DFT results

Formula; Symmetry; System; Method; Remark; Result; expt.
Al4PAs2Sb; Pm; +2.4% uniaxial strain along [001]; PBE+D3(BJ); -; CBM effective mass 0.24 m₀; -
Cu₆ZnGe (copper zinc germanide); P-6m2, hexagonal; +1.6% biaxial strain in the (0001) plane; DFT (PBE); -; N(E) within ~0.2 eV of EF 0.320 states/eV per atom; -
CdMnTe2; R3m; -; DFT (PBE); not the ground state; "maximum local spin moment 4.303 μ_B; E − E(P-3m1) -112.6 meV atom⁻¹"; -
Cr₆AgGe₄ (chromium silver germanide); R-3m, rhombohedral; -; DFT (PBE); -; enthalpy of formation 0.11 eV per atom; -
Al₂NP; P3m1, trigonal; -; PET-MAD-S 1.6+D3(BJ) (machine-learned potential); -; bulk elastic modulus 128 GPa; -
Na₂HgO₂ (sodium mercury oxide); I4/mmm, tetragonal; -; DFT (PBE); -; CBM effective mass 0.55 m₀; -
PbSi₂C₃; Imm2, orthorhombic; -; DFT (PBEsol); -; mean atomic volume 12.8 Å3/atom; -
cubic InAs; F-43m, cubic; +2.25% biaxial strain in the (110) plane, other dimensions held; PBEsol+D3(BJ)-ATM; -; calculated VBM–CBM gap 0.00 eV; unstrained InAs (F-43m): band gap 0.35 eV (bulk)